We ran SCAN on tetragonal Sn2SrMg2S5 [I4/mmm] and found that its calculated band gap is 0.37 eV. When triclinic HfCa4N4 [P-1] (biaxially strained by -2% in the (100) plane) is calculated with PBE0@PBE, the calculated band gap is 2.99 eV. When BaCaMg4P4 [P2/m] (+3% biaxial strain in the (100) plane) is calculated with HSE06@PBE, the calculated band gap is 1.86 eV. When IrCu3Al8 [C222] (+3% biaxial strain in the (010) plane, other dimensions held) is calculated with PBE, the calculated band gap is 0.00 eV. We ran HSE06 on trigonal PbSi2C3 [P3m1] (remark: doubtful: the pseudopotential, basis or grid may have caused an error) and found that its calculated band gap is 1.08 eV. We ran revTPSS on orthorhombic ordered In0.625Ga0.375 [Pmmm] and found that its calculated band gap is 0.00 eV. When TlCl [Fm-3m] is calculated with GW (G0W0 from PBE), the calculated band gap is 3.94 eV. As measured, TlCl (CsCl structure, Pm-3m) has a band gap of 3.25 eV (4.2 K, indirect, X6+ to R6-). We ran HSE06@PBE on hexagonal GaBN2 [P-62m] and found that its calculated band gap is 3.55 eV.